Computed values

Within r2SCAN+rVV10, the band of the Si-O stretch of OH bonded to Hf and Si (mixed with the motion of the slab's own bonds; one mode per cell) at the reacting site after the step O-HfCl3* + NH3 → O-HfCl2(NH2)* + HCl (earlier: HfCl4 binds at O-H and loses Cl as HCl) on α-cristobalite SiO2(101) with 4.9 single silanols per nm² (1.6 nm² cell) (remark: not checked against measurements; the product may have lower forms) is found to have an IR intensity per cell with the field normal to the surface of 57 km/mol.

Within LAK, F interstitial in a metal–insulator–metal stack of amorphous HfO2 with Ru(0001) electrodes (2.7 Å inside the electrode from interface 1, 10.5×10¹³ per cm²) (remark: one site in one model; far spins add noise; not checked against measurements) is found to have a defect formation energy, EF set by the metal electrode, μ from the total energy of the F2 molecule of 2.55 eV.

Within scalar-relativistic r2SCAN, an isolated pair of neutral Be and S atoms (lowest electronic state found, positive if the S end is positive) is found to have a dipole moment at a separation of 1.3 Å of -4.29 D, a dipole moment at a separation of 1.4 Å of -4.60 D and a dipole moment at a separation of 1.5 Å of -4.88 D.

Al(NMe2)3 adsorbed on Si(100)-(2×1), with one Cl on each dimer atom (coverage 0.85 per nm², intact) was studied in r2SCAN+rVV10 (remark: the gap nearly closes, so it's sensitive to the cell and method; at best metastable, as a reacted form is lower in r2SCAN+rVV10), where its adsorbate net charge from Bader analysis equals 0.05 e and its shift in the local vacuum level above the surface upon adsorption equals -0.11 eV.